Within r²SCAN, B in +3% strained Si(001) in the presence of As (Δμ = −0.06 eV) is found to have an E_surf of 0.581 J m⁻², a chemical potential at which the surface clears of -0.908 eV, an avg. surface stress of 2.01 N/m, a chemical-potential margin to the nearest phase boundary of 0.79 eV and an E_seg of 0.122 eV.

Within LDA, Si in −3% strained Ge(001) in the presence of As (Δμ = −0.05 eV) is found to have an E_surf of 0.379 J m⁻², an avg. surface stress of 1.62 N/m, a chemical-potential margin to the nearest phase boundary of 0.64 eV and an E_seg of 0.0104 eV.